Calculated properties

formula & symmetry & method & remark & net magnetization [μ_B/atom] \\
\hline
Ag$_{3}$CuTeS & P1 & HSE06+D3 & - & 0.00 \\
Cu4Si3 & R-3m & r²SCAN & - & 0.00 \\
Mg$_{3}$O$_{2}$S & Immm & r2SCAN+rVV10 & - & 0.00 \\
ScGaTe2Se & P21/c & r2SCAN+rVV10 & - & 0.00 \\
VWCr$_{2}$ intermetallic & Fm$\bar{3}$m & r²SCAN & - & 0.17 \\
Tl$_{4}$In$_{2}$TeSe$_{4}$ & Cmc2$_{1}$ & HSE06+D3 & - & 0.00 \\
Cs5KAsI3 & P4/nmm & r2SCAN+rVV10 & - & 0.00 \\
manganese rhodium antimonide MnRh$_{3}$Sb$_{4}$ & Aem2 & r2SCAN+rVV10 & - & 0.00 \\
NiTiB$_{6}$N$_{6}$F$_{6}$ & P312 & r2SCAN+rVV10 & the magnetic order is undecided & 0.10 \\
VCo$_{3}$Pd$_{2}$ intermetallic & Pmmm & r²SCAN & - & 0.72 \\
rhenium ruthenium zinc phosphide Re$_{2}$RuZn$_{2}$P$_{3}$ & I4mm & r2SCAN+rVV10 & the magnetic order is undecided & 0.07 \\
TiTa$_{2}$Mn intermetallic & F$\bar{4}$3m & r²SCAN & - & 0.00 \\
Sr2Mn2NCl5 & P-421m & r2SCANh & - & 0.00 \\
MoNi4P & Pmma & r²SCAN & the magnetic order is undecided & 0.30 \\
LiCu10Ta4Ni2S16 & P-4m2 & r2SCAN+rVV10 & the magnetic order is undecided & 0.03 \\
tin sulfide SnS$_{3}$ & P$\bar{1}$ & r2SCAN+rVV10 & - & 0.00 \\
holmium chromium oxide Ho$_{2}$Cr$_{2}$O$_{7}$ & P1 & r2SCAN+U & 4f moments left out & 0.36 \\
lanthanum yttrium silicide La$_{3}$Y$_{2}$Si$_{5}$ & P6$_{3}$/mmc & r²SCAN & - & 0.00 \\
Au3F8 & P21/c & r2SCAN+rVV10 & the magnetic order is undecided & 0.09 \\
ordered NiSb$_{0.25}$As$_{0.75}$ & P2$_{1}$/m & r²SCAN & - & 0.00 \\
scandium magnesium platinum phosphide Sc$_{3}$MgPtP$_{5}$ & Cm & r2SCAN+rVV10 & - & 0.00 \\
Y2Ti3B2 & P21/c & r²SCAN & - & 0.15 \\
titanium niobium nitride Ti$_{4}$Nb$_{2}$N$_{7}$ & P$\bar{4}$m2 & r²SCAN & - & 0.00 \\
Ni(SCN)2 & C2/m & r2SCAN+rVV10 & - & 0.00 \\
orthorhombic CrVZr2As2 & #26 & r²SCAN & - & 0.15 \\
LaFeSnO5 & Pc & r2SCAN+U+rVV10 & - & 0.00 \\
LiCuFe3Se4 & P-43m & r²SCAN & the magnetic order is undecided & 0.44 \\
lanthanum rhenium oxide La$_{2}$Re$_{2}$O$_{7}$ & Cmc2$_{1}$ & HSE06 & - & 0.00 \\
silver cadmium aluminum oxide AgCd$_{2}$AlO$_{4}$ & I$\bar{4}$2m & r²SCAN & - & 0.00 \\
aluminum boride Al$_{3}$B & P$\bar{3}$m1 & r²SCAN & - & 0.00 \\
cobalt gallium vanadium telluride CoGa$_{2}$VTe$_{6}$ & C2 & r2SCAN+rVV10 & the magnetic order is undecided & 0.00 \\
nickel palladium telluride Ni$_{2}$Pd$_{6}$Te & Immm & r²SCAN & - & 0.28 \\